Simulation summary

Compound & Symmetry & System & Theory & Remark & Mean electron mass [m_e] & observed \\
\hline
Sc2 Se2 Te1 & Immm & ε_biax = -1% in the (001) plane & mBJ & - & 0.74 & - \\
Au1 Cd1 K1 S2 & P2/c & - & r2SCAN & - & 0.43 & - \\
Lu3 Nb1 O7 & Cmcm & - & PBEsol & doubtful & 2.33 & - \\
C34H22S4 & C2/m & at 1.5 GPa & rVV10 & doubtful & 1.56 & - \\
strontium peroxide & Pa-3 & - & r2SCAN+D4 & - & 1.81 & - \\
germania & P21 & - & r2SCAN & - & 0.47 & - \\
wurtzite zinc oxide & - & ε_biax = +1.2% in the (10-10) plane & r2SCAN & - & 0.18 & unstrained ZnO (wurtzite, P63mc): electron mass 0.28 m_e (isotropic) \\
C3H20N4Se10 & Fmm2 & - & r2SCAN+D3(BJ) & - & 1.00 & - \\
Ga2 Mg1 S2 Se2 & C2 & - & WC & - & 0.17 & - \\
Cl6 Mg1 Zn2 & C2/m & -2.25% (001) biaxial strain, out-of-plane dimension fixed & HSE06 & - & 0.41 & - \\
β-cesium lead bromide & - & +2.4% (001) biaxial strain, out-of-plane dimension fixed & BEEF-vdW & doubtful: the result may have an error that comes from the set-up or the analysis & 0.29 & - \\
KCuBi2O2Se2 & P-4m2 & on the lattice of AgCuBi2O2Se2 & TASK & - & 0.25 & - \\